{"formula": "InAl₃N₄", "sg": "Pm", "xc": "PBE+D3", "m_h* (harmonic average over directions) [m_e]": 0.685}
{"formula": "MnNiP₂S₆", "sg": "C2", "case": "biaxially strained by -2.4% in the (001) plane", "xc": "rev-vdW-DF2", "average volume per atom [Å^3/atom]": 18.3}
{"formula": "W₂SeTe₃", "sg": "P3m1", "case": "-2.4% (0001) biaxial strain, out-of-plane dimension fixed", "xc": "HSE06@PBE", "calculated band-gap energy [eV]": 1.09}
{"formula": "SbTaAs₂F₂", "sg": "P-6m2", "xc": "PBE+D3(BJ)", "electronic DOS in a window of about ±0.2 eV centered on the Fermi energy [states/eV per atom]": 0.275}
{"formula": "In5PAs4", "sg": "I-4", "xc": "GFN1-xTB (tight binding)", "Hill-averaged shear modulus G_H [GPa]": 15.85, "modulus of elasticity (Hill average) [GPa]": 43.41, "elastic stiffness c11 [GPa]": 72.76, "elastic stiffness c12 [GPa]": 44.54, "elastic stiffness c13 [GPa]": 48.61, "elastic stiffness c33 [GPa]": 69.48}
{"formula": "Hf₂TaNb₂C₅", "sg": "C2/m", "xc": "PET-OMat-S (machine-learned potential)", "Hill-averaged shear modulus G_H [GPa]": 179.1, "modulus of elasticity (Hill average) [GPa]": 439.7, "Hill-averaged Poisson ratio": 0.228, "longitudinal wave speed c_L in a polycrystal [km/s]": 6.778, "transverse wave speed c_T in a polycrystalline solid [km/s]": 4.025, "Debye temperature (elastic) [K]": 583.3}
{"formula": "wurtzite GaAs", "sg": "P63mc", "xc": "Tersoff (force field)", "Hill-averaged shear modulus G_H [GPa]": 39.20, "modulus of elasticity (Hill average) [GPa]": 99.86, "elastic stiffness c11 [GPa]": 126.8, "elastic stiffness c12 [GPa]": 46.43, "elastic stiffness c13 [GPa]": 47.39, "elastic stiffness c33 [GPa]": 125.8, "measured": "GaAs (F-43m): Young's modulus = 116 GPa; GaAs (zincblende, F-43m): shear modulus = 48.8 GPa (isotropic polycrystal average)"}
{"formula": "Si₂CO₆", "sg": "C222", "case": "pressurized to 7.5 GPa", "xc": "HSE06@PBE", "calculated band-gap energy [eV]": 8.02}
{"formula": "Mn₆In₂CN", "sg": "P4/mmm", "case": "biaxially strained by -1% in the (001) plane", "xc": "DFT (PBEsol)", "out-of-plane strain ε_⊥ for the (001) orientation [%]": 0.589}
{"formula": "Ga3PBiSb", "sg": "Imm2", "xc": "PBE+D3(BJ)", "remark": "doubtful", "electronic DOS in a window of about ±0.2 eV centered on the Fermi energy [states/eV per atom]": 0.047}
{"formula": "ScBiNi₂O₆", "sg": "C2", "xc": "PBE+U", "average volume per atom [Å^3/atom]": 11.4}
{"formula": "Pt₂LaZn", "sg": "P4/mmm", "xc": "PW91", "bulk elastic modulus [GPa]": 112}
{"formula": "HfZrNi₂Sn₂", "sg": "R3m", "case": "under uniaxial strain of +1% in the [0001] direction", "xc": "PET-MAD-S 1.6+D3(BJ) (machine-learned potential)", "ΔE vs. the undeformed cell [meV atom⁻¹]": 0.955, "uniaxial stress (tension positive) [GPa]": 1.650}
{"formula": "MnO2", "sg": "P42nm", "xc": "DFT (PBE)", "remark": "doubtful", "m_h* (harmonic average over directions) [m_e]": 2.152}
{"formula": "Ga₂AlSb₃", "sg": "P3m1", "case": "biaxially strained by -0.8% in the (0001) plane", "xc": "DFT (PBE)", "out-of-plane strain ε_⊥ for the (0001) orientation [%]": 0.295}
{"formula": "zinc-blende CdO", "case": "+2% (110) biaxial strain, out-of-plane dimension fixed", "xc": "DFT (PBE)", "calculated band-gap energy [eV]": 0.00, "measured": "unstrained CdO (Fm-3m): optical gap = 2.3 eV"}